Simulation summary

Formula & Space group & System & expt. & Method & Result \\
\hline
AuAgLa$_{2}$O$_{6}$ & P2/c & - & - & r2SCAN & theoretical energy band gap 1.05 eV \\
TaTiNdO$_{6}$ & C2 & - & - & r2SCANh & mass density 6.82 g/cm³ \\
calcium chloride iodide & C2/m & - & - & HSE06 & theoretical energy band gap 5.25 eV \\
Ag2Hg & Immm & - & - & r2SCAN+rVV10 & mass density 12.61 g/cm³; energy relative to competing phases 17 meV per atom; cohesive energy E$_{c}$ 2.35 eV per atom; density of states at the Fermi level 0.27 per eV per atom \\
Ti2V2AlC3 & P63/mmc & (10-10) surface & - & r2SCAN & specific surface energy 2.21 J/m^2 \\
GaAlTeO6 & P-31c & - & - & r2SCAN & lattice thermal conductivity along the most conductive direction at room temperature (BTE, r2SCAN) 13.48 W/(m·K) \\
C$_{14}$H$_{3}$F$_{4}$ & P$\bar{6}$ & compare: mixture & - & PBEsol against the same mixture relaxed again & PBEsol energy relative to the mixture of competing phases 55 meV per atom \\
Cs$_{2}$Te$_{2}$S (13$\bar{1}$) & Cc & - & - & r2SCAN+rVV10 & specific surface energy 0.29 J/m^2 \\
Ba6HfTe4S6 & P-3 & (01-11) surface & - & r2SCAN+rVV10 & specific surface energy 0.48 J/m^2 \\
ordered In$_{0.25}$Ga$_{0.75}$Sb & P$\bar{4}$3m & - & - & r2SCAN+rVV10 & atomic volume 29.9 Å3/atom \\
Ge$_{2}$SiAs & R$\bar{3}$m & - & - & Boltzmann equation in r2SCAN+D4 & r2SCAN BTE coherent share of κ$_{lat}$ at room temperature 0.44 %; mean κ$_{lat}$ at room temperature obtained by solving the phonon Boltzmann equation with r2SCAN force constants 26.13 W/(m·K); mean relative phonon linewidth at room temperature (dispersion-corrected r2SCAN) 0.4 %; smallest principal value of the lattice thermal conductivity tensor at room temperature from r²SCAN with van der Waals interactions 3.81 W/(m·K); lattice thermal conductivity anisotropy ratio κ$_{max}$/κ$_{min}$ at room temperature (BTE, r2SCAN) 9.80 \\
Sn$_{6}$Tl$_{6}$ZnRb$_{6}$ & R$\bar{3}$ & - & - & HSE06 & theoretical smallest valence-to-conduction band separation at the same k-point 0.65 eV; theoretical E$_{g}$ (with SOC) 0.70 eV \\
Sn$_{4}$Mn$_{4}$Ca$_{3}$Na & P4mm & - & - & r2SCAN & formation energy per atom -0.44 eV per atom \\
Ni$_{2}$Cu$_{7}$Te$_{12}$ & Pm & - & - & r2SCAN, intrinsic part, bands filled at 300 K & SHC for spin along the spin-current direction (r2SCAN) 290 ħ/e S/cm; r2SCAN SHC 125 ħ/e S/cm \\
Sn$_{2}$KBr$_{5}$ & I4/mcm & carriers: holes & - & HSE06 with spin-orbit coupling where it matters, averaged at 300 K & direction-averaged hole mass from HSE06 1.72 mₑ \\
SiB$_{4}$As$_{3}$ & P$\bar{4}$3m & - & - & isotropic Eliashberg theory in r2SCAN & r2SCAN superconducting transition temperature from isotropic Eliashberg theory 0.9 K \\
IrAlMgS$_{4}$ & Imma & temperature: 300 & - & Boltzmann equation in PET-MAD, on a structure that the potential relaxed and DFT didn't & mean LTC at room temperature (phonon Boltzmann equation, machine-learned force field) 14.92 W/(m·K); lattice thermal conductivity along the most conductive direction at room temperature from the Boltzmann transport equation with a machine-learned potential 19.53 W/(m·K); phonon thermal conductivity κ$_{ph}$ in the direction where it is lowest, from the Boltzmann equation with an ML potential at room temperature 12.48 W/(m·K); ratio of maximum to minimum directional lattice thermal conductivity at room temperature from the Boltzmann transport equation with a machine learning interatomic potential 1.57; average isotopically pure lattice thermal conductivity at room temperature (BTE, machine-learning potential) 15.09 W/(m·K); average phonon linewidth-to-frequency ratio at room temperature from the Boltzmann transport equation with a machine-learned interatomic potential 0.77 % \\
reidite (ZrSiO4) & I41/a & - & ZrSiO4 (zircon, I41/amd): shear modulus = 108.92 GPa (single crystal, 298 K, Hill average from single-crystal elastic constants, ultrasonic pulse), Young's modulus = 165 GPa (ceramic, 298 K) & PBEsol & shear modulus of elasticity 109 GPa; Young's modulus (Y) 285 GPa \\
Al$_{2}$Zr$_{3}$O$_{12}$B$_{2}$ & R$\bar{3}$ & - & - & HSE06 & theoretical smallest valence-to-conduction band separation at the same k-point 5.03 eV; theoretical E$_{g}$ (with SOC) 4.79 eV \\
NbScTe$_{3}$ & R3m & - & - & PBEsol & theoretical energy band gap 0.00 eV \\
BiYO$_{4}$ & P2/c & - & - & r2SCAN & κ$_{lat}$ along the a axis at room temperature from the phonon Boltzmann equation in r2SCAN 4.19 W/(m·K); lattice thermal conductivity along the b axis at room temperature (BTE, r2SCAN) 2.71 W/(m·K); c-axis lattice thermal conductivity at room temperature from the Boltzmann transport equation with r2SCAN 3.72 W/(m·K); phonon MFP at 50% of cumulative κ$_{L}$ at room temperature from the Boltzmann transport equation with r2SCAN 12.1 nm; isotope-pure κ$_{ph}$ at room temperature, averaged over directions (BTE, r2SCAN) 3.56 W/(m·K); four-phonon scattering rate of heat-carrying phonons normalized to their total rate at room temperature (Boltzmann equation, r2SCAN functional) 6.6 % \\
T-phase BFO (201) & - & - & - & r2SCAN+U & specific surface energy 0.89 J/m^2 \\
AlBP$_{2}$ & I$\bar{4}$2d & - & - & r2SCAN & shear modulus of elasticity 85 GPa; Young's modulus (Y) 206 GPa \\
CuBe2BS4 & I-42m & - & - & r2SCAN & formation energy per atom -0.84 eV per atom \\